Simulation summary

Within r2SCAN meta-GGA, ThFeAsN (space group P4/nmm, tetragonal) is found to have a magnetic moment of 0.00 Bohr magnetons per atom.
Within r2SCAN meta-GGA, ZrSnSiO$_6$ (space group C2/m, monoclinic) is found to have a formation energy from the elements of -2.86 eV per atom.
Within r2SCAN+rVV10, HgReCl$_6$(01$\bar{1}$2) (space group R$\bar{3}$, rhombohedral) is found to have an ionization energy of 6.87 eV.
Fe2IrBe (space group F-43m) was studied in r2SCAN meta-GGA, where its formation energy from the elements equals -0.20 eV per atom.
BaLu$_2$Se$_4$(100) (space group Pnma, orthorhombic) was studied in r2SCAN meta-GGA, where its ionization energy equals 4.57 eV.
Tb2CdGe2 (space group P4/mbm) was studied in r2SCAN meta-GGA (remark: 4f levels left out), where its theoretical energy gap equals 0.00 eV.
Within r2SCAN+rVV10, NbV$_2$Se$_2$ (space group P$\bar{3}$, trigonal) is found to have a maximum local magnetic moment of 1.72 μ_B, a magnetisation μ$_{0M}$ of 0.00 T, a magnitude of the spin polarisation of the Fermi-level density of states of 0.00 % and a lowest energy among non-FM spin configurations, referenced to FM of -95 meV per magnetic atom.
Within r2SCAN meta-GGA, Ag$_2$TaSbO$_6$(11$\bar{2}$3) (space group R$\bar{3}$, rhombohedral) is found to have a specific surface energy of 1.12 J/m².
Within r2SCAN+U with spin-orbit coupling, Mn$_2$IF$_3$ (space group C2, monoclinic) is found to have a θ$_{cant}$ of 0.78 deg and a weak FM moment per magnetic site of 0.070 μ_B.
Within r2SCAN meta-GGA, Ag$_2$InAlO$_4$ (space group Pbcn, orthorhombic) is found to have a theoretical min. direct gap of 1.24 eV.
Sc$_3$Fe$_3$BeSi$_2$ (space group P$\bar{6}$2m, hexagonal) was studied in r2SCAN meta-GGA, where its formation energy from the elements equals -0.43 eV per atom.
Ta2Mn3Cu (space group P63/mmc) was studied in PBEsol+DMFT at 600 K with a fixed double counting, where its relative DMFT spectral weight of the magnetic ions at the poorer gap edge (taken as 0 for no gap or a gap set by a wide band) equals 0.00 %.
Within r2SCAN meta-GGA, SrMgFe$_2$ (space group I4/mmm, tetragonal) is found to have a volume per atom of 22.3 Å3/atom.
PON (space group P1) was studied in r2SCAN meta-GGA, where its density equals 2.15 g/cm³ and its atomization energy per atom equals 4.71 eV per atom.
Ba$_3$SeO$_6$ (space group R$\bar{3}$, rhombohedral) was studied in derived from diffusion Monte Carlo on cohesion (with LDA's fixed nodes) and from the RPA on formation and cohesion (on r2SCAN's orbitals), where its amount by which the random phase approximation underestimates the cohesive energy equals 0.13 eV per atom.
Within r2SCAN+rVV10, Rh$_5$As$_2$ (space group P4/mmm, tetragonal) is found to have a density of 10.86 g/cm³, a decomposition energy ΔE$_d$ (compound minus competing phases) of 235 meV per atom, an atomization energy per atom of 5.24 eV per atom and a total DOS at the Fermi energy of 0.89 per eV per atom.
Fe$_2$O(O$_2$)$_2$ (space group I422, tetragonal) was studied in r2SCAN+U, where its largest altermagnetic band splitting equals 0.30 eV, its avg. altermagnetic splitting ΔE$_{avg}$ equals 0.074 eV and its energy of the lowest non-altermagnetic order relative to the lowest altermagnetic order equals 26.5 meV per magnetic atom.
Within r2SCAN+U, MnPtO$_3$ (space group R3c, rhombohedral) is found to have a formation energy from the elements of -1.21 eV per atom.
P$_2$O$_5$ (space group Pmn2$_1$, orthorhombic) was studied in HSE06 hybrid DFT, where its theoretical energy gap equals 7.31 eV. Experimentally, P2O5 (amorphous) has an optical gap of 8.6 eV (UV absorption edge).
Within r2SCAN meta-GGA, ScZrNi$_2$Si$_2$ (space group P$\bar{6}$m2, hexagonal) is found to have a volume per atom of 15.2 Å3/atom.
Within r2SCAN meta-GGA, Fr$_2$CsAu$_3$Bi$_2$ (space group R$\bar{3}$m, rhombohedral) is found to have a volume per atom of 40.2 Å3/atom.
Within r2SCAN meta-GGA, MgSc$_3$GeN$_5$ (space group Cmc2$_1$, orthorhombic) is found to have a magnetic moment of 0.00 Bohr magnetons per atom.
Ba$_6$Nb$_3$Mo$_4$O$_{21}$ (space group R$\bar{3}$, rhombohedral) (double counting: following, bands: r2scan, kelvin: 600) was studied in r2SCAN+DMFT at 600 K, where its relative DMFT spectral weight of the magnetic ions at the poorer gap edge (taken as 0 for no gap or a gap set by a wide band) equals 0.00 %.
Mg2FeZnGe2 (space group P4/nmm) was studied in r2SCAN meta-GGA, where its density equals 5.09 g/cm³, its decomposition energy ΔE$_d$ (compound minus competing phases) equals 52 meV per atom, its atomization energy per atom equals 3.03 eV per atom and its total DOS at the Fermi energy equals 0.17 per eV per atom.
Mn$_7$Pd$_9$ (space group I4/mmm, tetragonal) was studied in r2SCAN meta-GGA, where its volume per atom equals 14.8 Å3/atom.
Sn2WO4 (space group P21/c) was studied in r2SCAN+rVV10, where its density equals 7.46 g/cm³, its decomposition energy ΔE$_d$ (compound minus competing phases) equals 55 meV per atom, its atomization energy per atom equals 5.54 eV per atom and its total DOS at the Fermi energy equals 0.14 per eV per atom.
Co$_4$Pt$_5$Sb (space group P4/m, tetragonal) was studied in r2SCAN meta-GGA, where its formation energy from the elements equals -0.13 eV per atom.
YSbSe$_4$ (space group P2$_1$/m, monoclinic) was studied in r2SCAN+rVV10, where its volume per atom equals 26.9 Å3/atom.
Within r2SCAN+rVV10, orthorhombic Ga2Se3 (space group Imm2) is found to have a magnetic moment of 0.00 Bohr magnetons per atom.
Within HSE06 hybrid DFT, YCrS$_3$ (space group Pnma, orthorhombic) is found to have a theoretical energy gap of 1.69 eV.
La3Zr5Ta2 (space group P21/m) was studied in r2SCAN meta-GGA (remark: the magnetic order is undecided), where its magnetic moment equals 0.01 Bohr magnetons per atom.
Within r2SCAN+U, Sr3Ti2ReO9 (space group P-3m1) is found to have a formation energy from the elements of -3.11 eV per atom.